* gaseous PbMe4, name: tetramethyllead: binary-encounter-Bethe (BEB) theory on Hartree-Fock orbitals with an ωB97M-V threshold (remark: not checked against measurements; too low, as an outer core shell is left out) Maxwellian electron-impact ionization rate coefficient at T<sub>e</sub> = 2 eV 7.8e-16 m³/s, Maxwellian electron-impact ionization rate coefficient at T<sub>e</sub> = 3 eV 5.1e-15 m³/s, Maxwellian electron-impact ionization rate coefficient at T<sub>e</sub> = 5 eV 2.8e-14 m³/s, Maxwellian electron-impact ionization rate coefficient at T<sub>e</sub> = 10 eV 1.3e-13 m³/s
* CH<sub>2</sub>OH(ads) on Rh(211): rev-vdW-DF2 minimum adsorbate–surface C–Rh distance 2.04 Å, minimum adsorbate–surface O–Rh distance 2.23 Å, adsorbate C–H bond length 1.10 Å, adsorbate C–O bond length 1.44 Å, adsorbate O–H bond length 0.99 Å